According to sX-LDA, the (100) surface of Sr2CeO4 (Pbam) (12.1 Å film) has a calculated band gap of 3.2 eV.
At the vdW-DF2 level, Ru<sub>7</sub>Hf<sub>4</sub>Si<sub>6</sub> (Im-3m) shows a density of states within about 0.4 eV of the Fermi level of 0.648 states/eV per atom.